Calculated properties

Calculations on Pt₃Ge₂ (Pnma) with r2SCAN yield a compression modulus of 186 GPa.
With r2SCAN, we obtain for PrRu₂B (Pnma) a compression modulus of 154 GPa.
Calculations on Ti₅Co₆Cu (P3̄m1) with r2SCAN yield a compression modulus of 163 GPa.
With r2SCAN, we obtain for Ca2TmCu6Ge6 (Fmmm) a compression modulus of 97 GPa.
Calculations on YRhZn (Pnma) with r2SCAN yield a compression modulus of 110 GPa.
Calculations on Mo2RuB2 (Pnnm) with r2SCAN yield a compression modulus of 318 GPa.
Calculations on KZn(HPO₄)(H₂PO₄)·H₂O (P1̄) with r2SCAN+rVV10 yield a compression modulus of 33 GPa.
With r2SCAN+rVV10, we obtain for Ac2OsO6 (P21/c) a compression modulus of 79 GPa.
With r2SCAN, we obtain for HfNb5C6 (C2/m) a compression modulus of 301 GPa.
Calculations on PdIn₆Sn₂ (Amm2) with r2SCAN yield a compression modulus of 53 GPa.
With r2SCAN+rVV10, we obtain for ZrCoGa₅ (P4/mmm) a compression modulus of 124 GPa.
With LDA, we obtain for Mg₂HgS₃ (Fdd2) a compression modulus of 63 GPa.